Computed values

Formula & Symmetry & System & Theory & Remark & Result \\
\hline
ferroelectric orthorhombic HfO2(100) surface & - & 5.3 Å film & DFT (r2SCAN) & - & ionization potential 7.61 eV \\
RuCoPtNi & P4mm, No. 99 & - & DFT-PBEsol & without LO-TO splitting & highest-frequency Γ mode without LO–TO splitting 264 cm-1 \\
GaAl3N4 & Cm & - & RPBE+D3 & doubtful: it includes the strain energy of another functional's geometry & E_form -1.07 eV/atom \\
GeSi2N4 & I-42d & - & DFT-PBE & - & cell volume per atom 10.5 Å³/atom \\
chalcopyrite CuTlSe2(110) surface & - & 8.3 Å film & revPBE & doubtful: it includes the strain energy of another functional's geometry & surface formation energy 0.16 J/m2 \\
B2 MnPd & Pm-3m, No. 221 & neutral antisite Mn on the Pd sublattice, 32-atom cell, Pd-rich & DFT-PBE & - & ΔE_f 1.80 eV \\
BiRuO3 & R3c, No. 161 & Ge-for-Bi substitution, 1 in 6 & AM05 & - & density of states within about 0.4 eV of the Fermi energy 0.644 states/eV per atom \\
InGaS3 & Cm, No. 8 & - & PBE+D3 & doubtful: it includes the strain energy of another functional's geometry & E_form -0.71 eV/atom \\
MoCoNiCu & I-4m2 & (100) surface, 7.2 Å film & AM05 & - & density of states within about 0.2 eV of the Fermi energy 1.042 states/eV per atom \\
MgTaNbO6 & P-421m, No. 113 & - & DFT-PBEsol & - & E_form -2.84 eV/atom \\
antifluorite Na2Se(110) surface & - & 9.7 Å film & DFT-PBEsol & - & CBM depth below vacuum 2.56 eV \\
In3P2As & P3m1 & (11-20) surface, 6.2 Å film & HSE06@PBE & - & ionization potential 5.46 eV \\
CdHgSSe & P3m1, No. 156 & - & Stillinger-Weber (force field) & - & frequency of the lowest Γ-point optical mode (negative values denote imaginary frequencies) 67.85 cm-1 \\
YScTaNbO8 & C2, No. 5 & - & SevenNet-0 (machine-learned potential) & - & polycrystalline transverse sound velocity 3.019 km/s; Debye temperature from elastic constants 439.9 K \\
Sn3Si5 & P1, No. 1 & - & DFT-PBEsol & - & cell volume per atom 24.9 Å³/atom \\
W2Mo2S3Se5 & P3m1 & - & DFT (LDA) & - & calculated widest DOS gap near the Fermi level E_F 0.650 eV; calculated highest occupied to lowest unoccupied eigenvalue gap 0.650 eV \\
CrAsBr & P3m1 & sheet, 1 layer & rev-vdW-DF2 & - & magnetization M 0.67 Bohr magnetons per atom \\
WSeTe & P63mc, No. 186 & two-dimensional structure, 2 layers & hybrid DFT (HSE06) & doubtful & CBM depth below vacuum 3.08 eV \\
ZrTiSi4(110) surface & F222, No. 22 & 4.3 Å film & DFT-PBE & doubtful & density of states within about 0.2 eV of the Fermi energy 0.438 states/eV per atom \\
BeAgGaS3 & P-1, No. 2 & neutral antisite Be on the Ag sublattice, 36-atom cell, from the pure elements & AM05 & doubtful: it includes the strain energy of another functional's geometry & ΔE_f -0.36 eV \\
Al5P3As2(100) surface & Imm2, No. 44 & 7.9 Å film & HSE06@PBE & - & calculated energy gap 2.06 eV \\
HfTiSe4 & Pc, No. 7 & - & MACE-MPA-0 (machine-learned potential) & - & frequency of the lowest Γ-point optical mode (negative values denote imaginary frequencies) 52.10 cm-1 \\
CaHg & Cmmm & neutral Hg vacancy, under +1% of biaxial strain in the (110) plane, 32-atom cell & PBE+D3(BJ) & - & density of states within about 0.4 eV of the Fermi energy 0.610 states/eV per atom \\
Si3Ge2Sn & P3m1 & (11-20) surface, 8.1 Å film, hydrogen-capped & revTPSS & - & CBM depth below vacuum 3.46 eV \\